Calculated properties

Compound & Space group & System & Functional & Remark & Result & lab value \\
\hline
tetragonal CoGa$_{5}$Sr & No. 123 & aluminum atom occupying a gallium lattice site (12-fold site), 1 out of 20 & HSE06 & - & substitution energy 0.27 eV & - \\
(110)-oriented tetragonal GeMg$_{4}$Rh$_{5}$ surface & No. 123 & thickness t = 6.5 Å & HSE06 & doubtful: it includes the strain energy of another functional's geometry & surface energy 1.66 J/m2 & - \\
monoclinic AsTe$_{2}$ & No. 12 & bromine atom occupying a tellurium lattice site (3-fold site), 1 out of 24 & r²SCAN & - & mean distance from the doped site to its 3 nearest neighbours 3.035 Å; change in volume per atom 1.191 % & - \\
α-ThSi2-type LaGe2 & I41/amd & - & r²SCAN & - & lattice constant a 4.312 Å; lattice constant c 15.57 Å & a = 4.321, c = 14.209 Å (α-ThSi2 type) \\
monoclinic HfS$_{2}$Se$_{2}$Ta & No. 10 & - & r2SCAN+D3(BJ) & - & density of states within about 0.2 eV of the Fermi level 0.332 states/eV per atom & - \\
(100)-oriented orthorhombic CaGePt surface & No. 44 & thickness t = 4.3 Å & GGA-PBEsol & doubtful & work function 3.15 eV & - \\
A15 Mo3Ge & Pm-3n & - & HISS & - & density of states within about 0.4 eV of the Fermi level 0.386 states/eV per atom & - \\
tetragonal Ti$_2$MnIr$_2$NiAl$_2$ & P$\bar{4}$m2, tetragonal & point defect Fe$_\text{Ni}$, on 1 of 4 sublattice sites & TM & - & density of states within about 0.4 eV of the Fermi level 0.465 states/eV per atom & - \\
monoclinic Al$_{3}$As$_{5}$GaIn$_{3}$P$_{2}$ & No. 8 & - & HSE06 & - & shear modulus (Hill average) 39.60 GPa; Young's modulus (Hill average) 100.0 GPa; energy of mixing from In3Al4P2As5 and In3Ga4P2As5 in the Cm structure 1.585 meV/atom; Poisson's ratio (Hill average) 0.263; Vickers hardness (empirical estimate) 5.980 GPa; longitudinal speed of sound in a polycrystal 5.211 km/s & - \\
(001)-oriented tetragonal ordered Zr$_{0.8}$Ti$_{0.2}$C surface & No. 139 & thickness t = 11.5 Å & GGA-PBEsol & - & work function 4.19 eV & - \\
tetragonal ordered Ba$_{0.25}$Ca$_{0.75}$Se & No. 123 & - & PBE0 & - & calculated widest gap near the Fermi level 3.523 eV; calculated gap between filled and empty levels 3.523 eV & - \\
monoclinic Al$_{2}$MgS$_{2}$Se$_{2}$ & No. 5 & - & TM & - & volume 22.9 Å³/atom & - \\